* δ-tantalum nitride: HSE06 compression modulus 367 GPa; vs measured: TaN (phase not stated): bulk modulus = 288 GPa
* L12 CrPt3 (space group Pm-3m): PBEsol compression modulus 265 GPa